* KNb3O8 (potassium triniobate) (Cmcm): r2SCAN electron-polaron mass m_pol 3.6 m₀
* Sr2HoNbO6 (strontium holmium niobium oxide) (P21/c): r2SCAN electron-polaron mass m_pol 1.9 m₀
* BaBiO2I (Cmcm): r2SCAN electron-polaron mass m_pol 1.3 m₀
* Bi2S3 (bismuth trisulfide) (C2/m): r²SCAN+rVV10 and r²SCAN electron-polaron mass m_pol 0.43 m₀
* LaP7 (lanthanum phosphide) (P21/c): r2SCAN electron-polaron mass m_pol 1.0 m₀
* ZnSeO3·H2O (P21/c): r²SCAN+rVV10 and r²SCAN electron-polaron mass m_pol 17 m₀
* SrS3 (strontium trisulfide) (P-421m): r2SCAN electron-polaron mass m_pol 1.3 m₀, effective mass of the hole polaron 7.9 m₀
* KPb2Br5 (potassium lead bromide) (I4/mcm): r²SCAN+rVV10 and r²SCAN electron-polaron mass m_pol 1.9 m₀